Calculated properties

At the HSE06 level, the (010) surface of NbV2W3Mo6 (Cmmm) (14.0 Å film) (remark: doubtful: it includes the strain energy of another functional's geometry) shows a surface energy per unit area of 3.9 J m-2.